DFT results

crystal & space group & experiment & method & result \\
\hline
SrF2 & P-62m & SrF2 (Fm-3m): density 4.24 g/cm³ (theoretical full density); SrF2 (fluorite, Fm-3m): cohesive energy 5.29 eV per atom & r2SCAN+rVV10 & density 4.85 g/cm³; cohesive energy 5.50 eV/atom \\
Nb6Co4Al3 & C2/m & - & r2SCAN & density 7.57 g/cm³; energy above competing phases 70 meV/atom; cohesive energy 5.54 eV/atom; states at Fermi level 0.70 per eV per atom \\
RbCo2F6 & F-43m & - & r2SCAN+U & density 4.16 g/cm³ \\
LaPtSi & P213 & - & r2SCAN & density 8.94 g/cm³; energy above competing phases -75 meV/atom; cohesive energy 6.00 eV/atom; states at Fermi level 0.46 per eV per atom \\
MnSbClF4 & P-1 & - & r2SCAN+rVV10 & density 4.06 g/cm³; energy above competing phases 39 meV/atom; cohesive energy 3.96 eV/atom \\
RbNaV2O6 & C2/c & - & r2SCAN+rVV10 & density 3.35 g/cm³; energy above competing phases -4 meV/atom; cohesive energy 5.44 eV/atom \\
Cs2CaBi3 & P63/mmc & - & PBE & density 6.22 g/cm³; energy above competing phases 38 meV/atom; cohesive energy 2.31 eV/atom; states at Fermi level 0.38 per eV per atom \\
YTi3Pt & P4/nmm & - & optB86b-vdW & density 7.42 g/cm³; energy above competing phases 63 meV/atom; states at Fermi level 1.42 per eV per atom \\
Fe3CrO6 & Cmc21 & - & r2SCAN+U & density 4.96 g/cm³; energy above competing phases 43 meV/atom \\
CsBiFe2O5 & Pmc21 & - & r2SCAN+U & density 6.32 g/cm³; energy above competing phases 46 meV/atom \\
CdSbO2F & Pnma & - & r2SCAN & density 6.35 g/cm³; energy above competing phases 152 meV/atom; cohesive energy 3.60 eV/atom \\
Ti6OsPt & Pm-3 & - & PBE & density 8.77 g/cm³; energy above competing phases 20 meV/atom; cohesive energy 6.19 eV/atom; states at Fermi level 1.28 per eV per atom \\
LaRh2Ga3 & P6/mmm & - & r2SCAN & density 8.59 g/cm³; cohesive energy 4.68 eV/atom; states at Fermi level 0.55 per eV per atom \\
NiF2 & R-3m & NiF2 (P42/mnm): cohesive energy 4.26 eV per atom (heats of formation); NiF2 (rutile, P42/mnm): density 4.815 g/cm³ (300 K, X-ray density) & r2SCAN+rVV10 & density 4.80 g/cm³; energy above competing phases 98 meV/atom; cohesive energy 4.41 eV/atom \\
TbCoSi2 & Cmcm & - & PBE & density 6.94 g/cm³; energy above competing phases -5 meV/atom; states at Fermi level 0.50 per eV per atom \\
Hg3ReO6 & P-1 & - & r2SCAN+rVV10 & density 8.36 g/cm³; cohesive energy 3.75 eV/atom \\
Sc3TiFe2Si4 & Cm & - & r2SCAN & density 4.27 g/cm³; energy above competing phases 59 meV/atom; cohesive energy 5.15 eV/atom; states at Fermi level 0.44 per eV per atom \\
GdTeS & Cmce & - & PBE & density 6.29 g/cm³; energy above competing phases 54 meV/atom; cohesive energy 4.59 eV/atom \\
SrCu2SiS4 & I-42m & SrCu2SiS4 (phase not stated): density 3.825 g/cm³ (X-ray density, trigonal) & r2SCAN & density 3.90 g/cm³; energy above competing phases 24 meV/atom; cohesive energy 4.29 eV/atom \\
Dy2MgGe2 & P4/mbm & - & PBE & density 7.32 g/cm³; energy above competing phases -26 meV/atom; states at Fermi level 0.31 per eV per atom \\
Sc6Ta3N7 & R-3m & - & r2SCAN & density 7.78 g/cm³; energy above competing phases 19 meV/atom; cohesive energy 6.90 eV/atom; states at Fermi level 0.18 per eV per atom \\
Rh2Pt7B & P-6m2 & - & r2SCAN & density 18.55 g/cm³; energy above competing phases 17 meV/atom; cohesive energy 5.77 eV/atom; states at Fermi level 1.49 per eV per atom \\
LaFe4B4 & P42/n & - & r2SCAN & density 6.78 g/cm³; energy above competing phases 100 meV/atom; cohesive energy 5.51 eV/atom; states at Fermi level 0.55 per eV per atom \\
RhO(OH) & Pmn21 & - & PBE & density 6.69 g/cm³; energy above competing phases -9 meV/atom; cohesive energy 4.41 eV/atom \\
LiBaBi & P-62m & - & r2SCAN+rVV10 & density 5.84 g/cm³; energy above competing phases 52 meV/atom; cohesive energy 3.11 eV/atom \\
Li2BeF4 & Pbam & - & r2SCAN & density 2.93 g/cm³; energy above competing phases 141 meV/atom; cohesive energy 4.69 eV/atom \\
Mn2RhTiO6 & P1 & - & r2SCAN+U & density 5.53 g/cm³ \\
NaErS2 & R-3m & - & rev-vdW-DF2 & density 4.82 g/cm³; energy above competing phases -138 meV/atom \\
MnI2Cl4 & I-4 & - & r2SCAN+U & density 1.87 g/cm³; energy above competing phases 105 meV/atom \\
ScBr3 & R-3 & density 3.91 g/cm³ (293 K), cohesive energy 3.68 eV per atom (heats of formation) & r2SCAN+rVV10 & density 3.95 g/cm³; energy above competing phases -342 meV/atom; cohesive energy 4.12 eV/atom \\
RbCuBr3 & I4/mcm & - & r2SCAN+rVV10 & density 4.62 g/cm³; energy above competing phases -11 meV/atom; cohesive energy 2.95 eV/atom; states at Fermi level 0.16 per eV per atom \\
AlSiTe3 & P-31m & - & vdW-DF3-opt2 & density 5.04 g/cm³; energy above competing phases -35 meV/atom \\